Computed values

Ru₅NiCo₂ [No. 139] by SevenNet-0 (machine-learned potential) → E_form 0.13 eV atom⁻¹
orthorhombic chromium monoboride by SCAN+rVV10 → E_form -0.37 eV atom⁻¹; vs experimental value: formation enthalpy = -75.4 kJ/mol (orthorhombic)
Cs3ClI2 [P-3m1] by DFT (PBEsol) → E_form -1.81 eV atom⁻¹
CsNO2 [Imm2] by HSE06 hybrid DFT → E_form -0.93 eV atom⁻¹; vs experimental value: CsNO2 (cubic, Pm-3m): formation enthalpy = -369.4 kJ/mol (298 K)
BaAg3Ga [I4mm] by PET-OMat-S (machine-learned potential) → E_form -0.25 eV atom⁻¹
IrNaK₂H₆ [No. 225] by RPA@r²SCAN → E_form -0.40 eV atom⁻¹
Ga₂InAsP₂ [No. 119] by r2SCAN meta-GGA → E_form -0.43 eV atom⁻¹
Cu₂W₃ [No. 139] by HSE06 hybrid DFT → E_form 0.43 eV atom⁻¹
Co₃Si [No. 225] by r²SCAN+rVV10 (remark: doubtful: it includes the strain energy of another functional's geometry) → E_form -0.28 eV atom⁻¹
AlH3 [Immm] by RPA@r²SCAN → E_form -0.05 eV atom⁻¹; vs experimental value: AlH3 (R-3c): formation enthalpy = -11 kJ/mol, or -0.0285 eV/atom (298 K, polymeric solid)
In₂WZr₃C₂ [No. 156] by HSE06 hybrid DFT → E_form -0.60 eV atom⁻¹
SnSb₂Se₂Te₂ [No. 160] by vdW-DF2 → E_form -0.21 eV atom⁻¹
AlFeVMo [No. 99] by RPA@PBEsol (remark: doubtful: it includes the strain energy of another functional's geometry) → E_form -0.07 eV atom⁻¹
AuAlSe2 [C2/c] by r²SCAN+rVV10 (remark: doubtful: it includes the strain energy of another functional's geometry) → E_form -0.60 eV atom⁻¹
SnPb₂SrO [No. 123] by DFT-LDA → E_form -1.00 eV atom⁻¹
Pb2MgS3 [P-3m1] by RPA@r²SCAN → E_form -1.02 eV atom⁻¹
BiHgRbF₆ [No. 149] by DFT (PBEsol) → E_form -2.15 eV atom⁻¹
Cr3Si-type SnMo₃ by HSE06 hybrid DFT (remark: doubtful: it includes the strain energy of another functional's geometry) → E_form 0.05 eV atom⁻¹
ordered AlAs₀.₈Sb₀.₂ [No. 82] by r2SCAN meta-GGA → E_form -0.54 eV atom⁻¹
GaAgPH [No. 156] by HSE06 hybrid DFT → E_form 0.07 eV atom⁻¹
Zn₄CdS₂Te₃ [No. 160] by r²SCAN+SOC → E_form -0.66 eV atom⁻¹
Mg₄P₆As₁₂S [No. 217] by DFT-LDA (remark: doubtful: it includes the strain energy of another functional's geometry) → E_form 0.07 eV atom⁻¹
Ga₆CdZn₂W₃ [No. 69] by HSE06 hybrid DFT → E_form 0.13 eV atom⁻¹
Tl₂H₂I₃Br [No. 42] by r2SCAN meta-GGA → E_form -0.55 eV atom⁻¹